{"formula": "tetragonal Rh-Ni compound Rh5Ni", "sg": "P4/mmm", "case": "+1% uniaxial strain along [001]", "xc": "DFT (PBEsol)", "lowest optical phonon at the zone centre (negative if imaginary) [cm⁻¹]": 98.19}
{"formula": "orthorhombic cesium lithium gold fluoride CsLiAu2F8", "sg": "Imm2", "xc": "PET-MAD-S 1.6 (machine-learned potential)", "lowest optical phonon at the zone centre (negative if imaginary) [cm⁻¹]": -207.4}
{"formula": "rhombohedral sodium radium phosphide Na4RaP2", "sg": "R-3m", "case": "-3% uniaxial strain along [1-100], other dimensions held", "xc": "HSE06 hybrid DFT", "lowest optical phonon at the zone centre (negative if imaginary) [cm⁻¹]": 56.29}
{"formula": "Mg3Hg2Se5", "sg": "I-4m2", "xc": "HSE06 hybrid DFT", "lowest optical phonon at the zone centre (negative if imaginary) [cm⁻¹]": 23.08}
{"formula": "tetragonal Ti-Cu compound Ti3Cu2", "sg": "I4/mmm", "xc": "HSE03", "lowest optical phonon at the zone centre (negative if imaginary) [cm⁻¹]": 154.2}
{"formula": "NbW3Al4", "sg": "Pm", "xc": "r2SCAN meta-GGA", "lowest optical phonon at the zone centre (negative if imaginary) [cm⁻¹]": 82.33}
{"formula": "tetragonal barium magnesium zirconium selenide BaMgZrSe4", "sg": "P4/nbm", "xc": "DFT (PBEsol)", "lowest optical phonon at the zone centre (negative if imaginary) [cm⁻¹]": 32.45, "mean electronic relative permittivity": 5.484, "long-wavelength refractive index (mean over directions)": 2.342, "birefringence (extraordinary less ordinary index)": -0.086}
{"formula": "tetragonal copper oxide CuO", "sg": "P42/mmc", "case": "-0.8% uniaxial strain along [100]", "xc": "r2SCAN meta-GGA", "lowest optical phonon at the zone centre (negative if imaginary) [cm⁻¹]": 176.1}
{"formula": "tetragonal Ta-Hf compound Ta2Hf5", "sg": "I4/mmm", "xc": "r2SCAN meta-GGA", "lowest optical phonon at the zone centre (negative if imaginary) [cm⁻¹]": 51.97}
{"formula": "tetragonal Ba-Mg-In compound BaMgIn3", "sg": "I-4m2", "xc": "MACE-MPA-0 (machine-learned potential)", "lowest optical phonon at the zone centre (negative if imaginary) [cm⁻¹]": 26.25}
{"formula": "BaLu2Se4", "sg": "Fd-3m", "xc": "AM05", "lowest optical phonon at the zone centre (negative if imaginary) [cm⁻¹]": 39.95}
{"formula": "orthorhombic Ga5AlAs4Sb2", "sg": "Pmm2", "case": "on the lattice of Ga5AlP4Sb2", "xc": "MACE-MPA-0 (machine-learned potential)", "lowest optical phonon at the zone centre (negative if imaginary) [cm⁻¹]": 42.13}
{"formula": "ZrScRh10", "sg": "C2/m", "case": "-2.25% uniaxial strain along [100]", "xc": "PET-OMAD-S (machine-learned potential)", "lowest optical phonon at the zone centre (negative if imaginary) [cm⁻¹]": 90.94}
{"formula": "cubic niobium oxide NbO", "sg": "Pm-3m", "case": "+2% biaxial strain in the (110) plane", "xc": "HSE06 hybrid DFT", "lowest optical phonon at the zone centre (negative if imaginary) [cm⁻¹]": 102.3}
{"formula": "Ba2AlO3Br", "sg": "P4/nmm", "xc": "r2SCAN meta-GGA", "lowest optical phonon at the zone centre (negative if imaginary) [cm⁻¹]": 32.28, "mean electronic relative permittivity": 3.651, "long-wavelength refractive index (mean over directions)": 1.911, "birefringence (extraordinary less ordinary index)": -0.024}
{"formula": "tetragonal Nb-Au compound Nb3Au2", "sg": "I4/mmm", "case": "+3% uniaxial strain along [100], other dimensions held", "xc": "DFT (PBEsol)", "lowest optical phonon at the zone centre (negative if imaginary) [cm⁻¹]": 89.00}